| Formula | Case | Theory | Remark | Result |
|---|---|---|---|---|
| amorphous In-Ga-Zn-O (In:Ga:Zn = 1:2:1) | In atom (bonded to 5 O at 2.05 to 2.18 Å), melt-quench model no. 4, without defects | r2SCAN with semicore states | such values missed their lab check, which had only other elements; a learned potential made the glass; the sign means little, as η is near 1 | quadrupole coupling C_Q of ¹¹⁵In -124 MHz |
| amorphous In-Ga-Zn-O (In:Ga:Zn = 4:2:3) | In atom (with a share of the trapped electrons; neighbours O at 2.15, 2.19 and 2.35 Å; H at 2.09 Å; nearest metal In at 2.75 Å; 1.44 Å from the defect) at an O vacancy holding one H (charge -1; as H on metal; the missing O was bonded to 3 In; nearest metals In at 1.4 Å, In at 2.1 Å, In at 2.3 Å, Zn at 2.9 Å and Zn at 3.3 Å) | HSE06 on r2SCAN geometries | such values missed their lab check, which had only other elements; a learned potential made the glass; it may ionize in a larger cell; metals trap two of the electrons, and in HSE06 such forms are almost never as stable as charge +1 | quadrupole coupling C_Q of ¹¹⁵In 196 MHz; field-gradient asymmetry η 0.63 |
| monoclinic ZrO<sub>2</sub>(-111), hydroxylated (4.5 bridging OH per nm²) | reaction [C5H7O2]* + MoCl5 → Cl* + [C5H7O2]MoCl4* at a full inhibitor layer of acetylacetone (enol) (bound by Hacac + OH* → C5H7O2* + H2O; 3.0 per nm²), less one molecule per cell,, in-plane cell area 1.33 nm² | rev-vdW-DF2//r2SCAN+rVV10 | not checked against measurements; other bonds change too; the reference layer relaxed to a lower form | reaction energy (from the separated reactants to the adsorbed products) 0.10 eV |
| β-Si3N4(0001) with 6.0 OH and 6.0 NH per nm², carrying the product of O-H* + Ru(EtCp)2 → O-Ru(EtCp)* + EtCpH | reaction Ru(EtCp)* + H2 → RuH(EtCp)* + H* (with that H on an atom that held the fragment), surface cell area 1.50 nm², p = 10 Pa | transition-state theory on HSE06-D3(BJ)//r2SCAN+rVV10 | not checked against measurements; includes a rearrangement of the surface; the product can fall back, so it assumes a further step that takes 1 s; the slab has a lower form | log10 of the net rate per site in s⁻¹, ignoring competing reactions (150 °C) -10.9; log10 of the net rate per site in s⁻¹, ignoring competing reactions (250 °C) -10.9; log10 of the net rate per site in s⁻¹, ignoring competing reactions (350 °C) -10.9; log10 of the net rate per site in s⁻¹, ignoring competing reactions (450 °C) -11.0 |
| H2 adsorbed on Si-terminated hexagonal MoSi2(10-11) | - | rev-vdW-DF2 | - | zero-point energy change on adsorption 0.03 eV; net Bader charge on the adsorbate -0.01 e; work function change on adsorption (one adsorbate per 1.07 nm²) -0.01 eV; highest harmonic wavenumber of the adsorbate 4267 cm-1 |
| the gas-phase dissociative electron attachment e⁻ + TeEtCl → TeEt + Cl⁻ | - | r2SCAN-D4//ωB97X-D3(BJ) | not checked against measurements | thermochemical threshold energy at 0 K -0.89 eV |
| 180° domain wall on the (010) plane of Pca2_1 HfO<sub>2</sub> | with the tetragonal pattern reversed and the polar layers shifted by half a cell, strained across the polar axis by 0% along a and -1.5% along b | HSE06 on r2SCAN+rVV10 geometries | not checked against measurements | computed band gap (of a single domain, on the supercell's k-mesh) 6.13 eV; computed band gap (with the walls, on the supercell's k-mesh) 5.45 eV; valence band edge relative to a single domain's 0.40 eV; conduction band edge relative to a single domain's -0.28 eV |
| a-InGaZnO<sub>4</sub> cooled at a rate of 270 × 10¹² K/s | O atom (bonded to 1 Ga and 2 Zn; to 1 Ga and 3 Zn without the defect; 3.06 Å from the defect) at interstitial H (charge -1; as H on metal; nearest metals Zn at 1.6 Å, In at 2.1 Å, Ga at 2.3 Å, Ga at 2.9 Å and Ga at 3.0 Å) | LAK on r2SCAN geometries | such values missed their lab check; a learned potential made the glass; usually not the lowest form at this charge | quadrupole coupling C_Q of ¹⁷O 4.99 MHz |
| OH-terminated amorphous Al<sub>2</sub>O<sub>3</sub> (7.2 OH nm⁻²) | reaction Mo(CO)6 → Mo(CO)5* + CO at a full inhibitor layer of trichloro(propyl)silane (bound by Si(nPr)Cl3 + H* → SiC3H7Cl2* + HCl; 2.7 per nm²), less one molecule per cell,, in-plane cell area 1.11 nm² | optB88-vdW//r2SCAN+rVV10 | not checked against measurements; an unconfirmed saddle; one patch of a glass that a learned potential made; the slab has a lower form | transition-state energy (relative to the separated reactants) 0.50 eV; activation barrier (from the adsorbed state) 1.54 eV |
| the gas-phase dissociation GaMe(OMe)2 → GaMe(OMe) + OCH3 | - | CCSD(T)//ωB97X-D3(BJ) | not checked against measurements | bond dissociation energy at 0 K 4.01 eV |
| amorphous gallium-zinc oxide (5:1 Ga:Zn) | Ga atom (neighbours O at 1.84, 1.86, 1.86 and 1.97 Å; nearest metal Ga at 2.85 Å; 4.83 Å from the defect) at an O vacancy (charge +1; the missing O was bonded to 3 Ga; nearest metals Ga at 1.8 Å, Ga at 2.1 Å, Ga at 2.6 Å, Ga at 3.1 Å and Ga at 3.1 Å) | LAK on r2SCAN geometries | a learned potential made the glass; this form is never the stable one in HSE06 | net s spin on the atom (in its PAW sphere) 0.001 electrons; net p spin on the atom (in its PAW sphere) 0.001 electrons; net d spin on the atom (in its PAW sphere) 0.001 electrons |
| vacancy-compensated Mg-doped Pca2₁ ZrO<sub>2</sub>, Mg on 3.12% of cation sites and vacancies on 1.56% of O sites | -2% biaxially strained (111) film, disorder represented by a single Zr<sub>31</sub>MgO<sub>63</sub> SQS, concerted polarization flip, polar and spacer layers exchanging roles | HSE06 on r2SCAN+rVV10 geometries | not checked against measurements | switching barrier 33.7 meV per formula unit |